Simulation summary

PBE+D3(BJ) gives rhombohedral aluminum carbide(11-20) (R-3m, no. 166) (6.7 Å film) an E_vac − E_VBM of 4.64 eV. DFT (PBE) gives ordered Mg0.75Zn0.25O(010) (C2/m, no. 12) (7.6 Å film) an E_vac − E_VBM of 4.65 eV. HSE06@PBE gives the (001) facet of ZnWO4 (zinc tungstate) (P2/c, no. 13) (5.0 Å film) an E_vac − E_VBM of 9.10 eV. DFT (PBEsol) gives M'-yttrium tantalate(010) (5.4 Å film) an E_vac − E_VBM of 7.69 eV. WC predicts that zinc blende boron nitride(110) (10.2 Å film) has an E_vac − E_VBM of 6.54 eV. PBE+D3(BJ) gives the (010) facet of MgGeAs2 (magnesium germanium arsenide) (Pna21, no. 33) (4.2 Å film) an E_vac − E_VBM of 5.35 eV. revTPSS predicts that an isolated sheet of ordered Hf0.5Zr0.5S2 (C2/m, no. 12) (1 layer) has an E_vac − E_VBM of 6.44 eV. HSE06@PBE predicts that a film, in (001) orientation, of KO4Cl (about 7 Å thick) has an E_vac − E_VBM of 8.82 eV. PBE+D3 gives an isolated sheet of GaSe (gallium selenide) an E_vac − E_VBM of 5.67 eV. PBE+SOC predicts that Al2GaPAs2(010) (Imm2, no. 44) (18.0 Å film) has an E_vac − E_VBM of 5.22 eV. DFT (r2SCAN) predicts that an isolated sheet of SnTiS4 (C2/m, no. 12) (2 layers) has an E_vac − E_VBM of 6.67 eV. DFT (PBE) predicts that an isolated sheet of AgP2VSe6 (C2, no. 5) (2 layers) has an E_vac − E_VBM of 4.98 eV.